Simulation summary

MnBr(CO)₃⁺ → Mn(CO)₃⁺ + Br (gas phase) was studied in ωB97M-V//ωB97X-D3(BJ) (remark: not checked against measurements; far from the other functionals), where its dissociation energy (T = 0 K) equals 3.03 eV.
Within ωB97M-V//ωB97X-D3(BJ), the gas-phase release of a singly charged fluorine cation from FeF(CO)₂⁺ to form Fe(CO)₂ (remark: not checked against measurements; the double hybrid and the other functionals disagree) is found to have a dissociation energy (T = 0 K) of 15.06 eV.
Within ωB97M-V//ωB97X-D3(BJ), the gas-phase dissociation SiCl2(NHMe2)⁻ (in loosely held pieces) → SiCl(NHMe2)⁻ (as loosely held pieces) + Cl (remark: not checked against measurements) is found to have a dissociation energy (T = 0 K) of 4.50 eV.
the gas-phase reaction TiHCl⁻ → TiH + Cl⁻ was studied in ωB97M-V//ωB97X-D3(BJ) (remark: not checked against measurements; a ground state's spin is unsure), where its dissociation energy (T = 0 K) equals 2.23 eV.